Simulation summary

- hexagonal Ti [P6₃/mmc], substitutional Cr on the Ti site at the maximum of the generalized stacking fault energy (GSFE) curve for 1/3[1̄21̄0] slip on the (101̄0) plane: r2SCAN (remark: this method probably overstates the magnetism) nearest-neighbour distance of Cr at the site closest to the fault plane 2.607 Å, nearest-neighbor distance of Cr far from the fault 2.836 Å
- SiC [P63mc], Cr on Si's site at the Si core of the basal 90° Shockley partial, 4H polytype, Burgers vector 1/3⟨1-100⟩, line along ⟨11-20⟩, glide plane (0001), core structure: glide set, with the single-period reconstruction, one defect per 12.3 Å of line: r2SCAN shortest interatomic distance from Cr in the bulk crystal (charge state 0) 1.95 Å, Löwdin charge of Cr in the bulk, charge state 0 1.12 e, Hirshfeld magnetic moment of Cr in the bulk in charge state 0 1.94 Bohr magnetons, relaxation volume in the bulk, charge state 0 3.0 Å3